DFT results

Sr3Au2Al7 in C2/m | HSEsol | density of states within about 0.4 eV of the Fermi level 0.354 states/eV per atom